Calculated properties

When a single Sb adatom at a close-packed step of Ag(100) is calculated with r²SCAN+rVV10, the distance to the nearest Ag atom (at the step's foot) is 2.80 Å, the Bader charge (at the step's foot) is -0.04 e and the magnitude of its Hirshfeld spin moment (at the step's foot) is 0.00 μB.